Computed values

When an O atom (bonded to 1 In, 1 Ga and 1 Zn; 3.78 Å from the defect) at interstitial H (charge -1; as a hydroxyl; nearest metals Zn at 2.4 Å, Zn at 2.5 Å, Zn at 2.6 Å, In at 3.3 Å and Ga at 3.4 Å) in low-density non-crystalline InGaZnO4 (mass density 5.53 g/cm³) is calculated with LAK on r²SCAN geometries (remark: such values missed their lab check; a learned potential made the glass; it may ionize in a larger cell; metals trap two of the electrons, and in HSE06 such forms are almost never as stable as charge +1; includes a lasting rearrangement of the glass), the quadrupole coupling C_Q of ¹⁷O is 3.52 MHz.